We ran DFT (PBEsol) on the zirconium tantalum carbide ZrTaC2 (R-3m) (under uniaxial strain of +2.4% in the [0001] direction) and found that its density of states within about 0.2 eV of the Fermi level is 0.287 states/eV per atom, its mean Fermi velocity is 7.253 10⁵ m/s, its energy relative to the unstrained cell is 9.056 meV/atom and its uniaxial stress, positive in tension is 10.51 GPa.